ordered Ga₀.₈Al₀.₂P₀.₈As₀.₂ in I4̄, neutral lithium at an interstitial site, supercell size: 30 atoms, reference: pure elements by HSE06 (remark: doubtful: it includes the strain energy of another functional's geometry) → formation enthalpy 0.87 eV
TiPt₄S₄Se₆ in P3m1 by vdW-DF-cx → density of states N(E) averaged over approximately E_F ± 0.4 eV 0.250 states/eV per atom
alpha-dititanium trioxide(112̄0) surface, 7.6 Å thick film by r2SCAN → surface energy 1.45 J m-2
Ga2SbAs in Cmmm by PET-OMAD-S (machine-learned potential) → ΔH_f -0.13 eV atom⁻¹
VCoSi in R-3m by HSE06 → calculated width of the largest electronic gap close to E_F 0.584 eV, calculated occupied-unoccupied gap 0.584 eV
ordered YCd₀.₅Mg₀.₅AsO in P4̄m2 by PBEsol → volume 18.1 A^3/atom
RbCuO₂ in C2/c by PBEsol → calculated width of the largest electronic gap close to E_F 0.912 eV, calculated occupied-unoccupied gap 0.912 eV
Ca₂Pt₄AuSn₃ in C222 by r2SCAN → density of states N(E) averaged over approximately E_F ± 0.4 eV 0.411 states/eV per atom
Sc5Pd4Si6 in C2/m, neutral Si vacancy (next to 2 Pd, 6 Sc and 1 Si), 30-atom cell by PBEsol → density of states N(E) averaged over approximately E_F ± 0.4 eV 0.467 states/eV per atom
Pt₈PdAl₂ in C2/m by WC (remark: doubtful: it includes the strain energy of another functional's geometry) → ΔH_f -0.48 eV atom⁻¹
CsCrTe₂ in R3̄m by PBEsol+SOC → largest on-site spin moment 3.157 μ_B, max. abs. orbital moment on a single atom 0.034 μ_B
MgPt₅Sn in P4/mmm, neutral platinum on the magnesium site, 28-atom supercell by PBEsol → density of states N(E) averaged over approximately E_F ± 0.4 eV 0.705 states/eV per atom
Sc4InGa3N8 in P3m1, neutral Sc vacancy (site 4 of 4), 48-atom cell by r2SCAN → net magnetic moment of the simulation cell (spin only) 3 μ_B, largest on-site spin moment 0.700 μ_B
NiSbTe in P213 by MACE-MPA-0 (machine-learned potential) → Hill-averaged shear modulus G_H 42.06 GPa, modulus of elasticity (Hill average) 106.3 GPa, second-order elastic constant C11 142.0 GPa, second-order elastic constant C12 41.26 GPa, second-order elastic constant C44 37.28 GPa, Poisson's ratio (Hill) 0.263
Co₂Pd₂Ni₃ in R3m by r2SCAN → lattice parameter along the a axis 2.583 Å, length of lattice vector c 43.88 Å
Hf₂MnCo₃ in R3̄m, iridium dopant on a cobalt site, sublattice concentration 1/12 by PBEsol → substitution energy -0.77 eV
HgIn₂PbICl₃ in Cm by PBEsol → hole conductivity effective mass (directional harmonic mean) 0.472 m_0, enthalpy of mixing ΔH_mix from the C2/m end members HgIn₂PbCl₄ and HgIn₂PbI₄ 4.904 meV atom⁻¹
La2NiIn10 in I4/mmm, neutral La vacancy, 26-atom cell, from the pure elements by HSE06 (remark: doubtful: it includes the strain energy of another functional's geometry) → formation enthalpy 2.21 eV
Ga₂Se₂Te in I4₁md, platinum dopant on a gallium site, sublattice concentration 1/16 by r2SCAN → net magnetic moment of the simulation cell (spin only) 1 μ_B, largest on-site spin moment 0.332 μ_B
CsVSSe₂(010) surface in P1̄, 13.1 Å thick film by HSE06 → largest on-site spin moment 1.535 μ_B
NbNi₂Al in P6₃/mmc by PET-OMat-S (machine-learned potential) → volume 13.7 A^3/atom
V2RhC in P63/mmc by SOGGA (remark: doubtful: it includes the strain energy of another functional's geometry) → ΔH_f -0.53 eV atom⁻¹
CsO₃Br in R3m by LDA → calculated width of the largest electronic gap close to E_F 4.338 eV, calculated occupied-unoccupied gap 4.338 eV
Sc₄AuZn₃ in P4/mmm, lithium dopant on a zinc site (site 3 of 3), sublattice concentration 1/12 by r2SCAN → substitution energy 0.96 eV